r2SCAN+U run on Cr₃Li₃SiO₈ [R-3m, #166] finished: atomic volume = 9.1 A^3/atom
r2SCAN meta-GGA run on Al₂Ni₃B₂ [Cmmm, #65] finished: C_abs/V of a small sphere in water (400–700 nm) = 17 μm²/μm³, C_abs/V of a small sphere in water (700–1350 nm) = 8.2 μm²/μm³
r2SCAN meta-GGA run on Zn₉Pd₃Y [C2/m, #12] finished: second-order elastic constant C44 = 67.7 GPa, second-order elastic constant C55 = 39.9 GPa, second-order elastic constant C66 = 48.5 GPa, second-order elastic constant C15 = 0.2 GPa, second-order elastic constant C25 = -1.2 GPa, second-order elastic constant C35 = 1.5 GPa
r2SCAN meta-GGA run on Be₃Ni₂Lu [P6/mmm, #191] finished: E_form = -0.38 eV/atom
r2SCAN meta-GGA run on Sr2Ni3IrGe4 [P-4m2] finished: avg. Bader charge (Sr) = 1.36 e, avg. Bader charge (Ni) = -0.35 e, avg. Bader charge (Ir) = -0.99 e, avg. Bader charge (Ge) = -0.17 e
r2SCAN meta-GGA run on In₆Y₅Ca [Immm, #71] finished: second-order elastic constant C44 = 50.0 GPa, second-order elastic constant C55 = 8.7 GPa, second-order elastic constant C66 = 48.9 GPa
r2SCAN meta-GGA run on Zn₄Au₅Mn [P4/mmm, #123] finished: Re(ε) at 633 nm = -13, imaginary part of the relative permittivity at 633 nm = 9.0
HSE06 hybrid DFT run on CmI3 [R-3] finished: calculated band-gap energy = 3.76 eV
r2SCAN with spin–orbit coupling run on C₁₀H₁₁MnO₃ [P2₁/m, #11] finished: E_g (r2SCAN+SOC) = 3.92 eV
r2SCAN+U run on CrNaCs₂O₄ [P2₁, #4] finished: 5p-projected electron count per Cs site in the occupied bands = 5.9, normalized first moment of the occupied Cs 5p projected density of states about the VBM = -9.13 eV, 3d-projected electron count per Cr site in the occupied bands = 4.0, normalized first moment of the occupied Cr 3d projected density of states about the VBM = -4.94 eV, 2p-projected electron count per O site in the occupied bands = 5.0, normalized first moment of the occupied O 2p projected density of states about the VBM = -3.86 eV
r2SCAN meta-GGA run on Pt₂PdCa₂ [Immm, #71] finished: ρλ along the worst axis = 41.6 ×10⁻¹⁶ Ω m²
r2SCAN meta-GGA run on TbCr4Al8 [I4/mmm] finished: 5d-projected electron count per Tb site in the occupied bands = 2.3, DOS-weighted average of E − E_F over occupied Tb 5d states = -2.46 eV, 3d-projected electron count per Cr site in the occupied bands = 5.1, DOS-weighted average of E − E_F over occupied Cr 3d states = -2.45 eV, 3p-projected electron count per Al site in the occupied bands = 2.2, DOS-weighted average of E − E_F over occupied Al 3p states = -3.64 eV
r2SCAN meta-GGA run on Co₆Zr₃Si₂ [Im-3m, #229] finished: magnetic moment at the Zr site = -0.17 μ_B, magnetic moment at the Co site = 1.02 μ_B
r2SCAN with spin–orbit coupling run on NaInThCl6 [P-31c] finished: E_g (r2SCAN+SOC) = 3.36 eV
r2SCAN+rVV10 run on Bi₅InNb₃ [P6/mmm, #191] finished: main component V_zz of the EFG tensor at Nb = -13.1 ×10²¹ V/m², (V_xx − V_yy)/V_zz at the Nb site = 0.56, unsigned quadrupole coupling constant (QCC) of Nb = 101 MHz, highest NQR transition frequency for Nb = 16.4 MHz, main component V_zz of the EFG tensor at In = -1.39 ×10²¹ V/m², (V_xx − V_yy)/V_zz at the In site = 0.00
r2SCAN with spin–orbit coupling run on Rb2CeAg2Se4 [C2/m] finished: valence-band spin-splitting energy = 0.00 meV, VB spin-splitting coefficient α = 0.00 eV Å, conduction-electron spin splitting = 0.00 meV, SOC-induced spin-splitting parameter α (conduction band) = 0.00 eV Å